Calculated properties

## Heusler LuAu<sub>2</sub>In
PBE results
density: 13.63 g/cm³
energy above competing phases: 2 meV/atom
cohesive energy: 3.81 eV/atom
states at Fermi level: 0.43 per eV per atom

## Ta<sub>3</sub>Os<sub>5</sub> (Cmmm, #65)
PBE results
density: 19.65 g/cm³
energy above competing phases: -8 meV/atom
cohesive energy: 8.52 eV/atom
states at Fermi level: 0.53 per eV per atom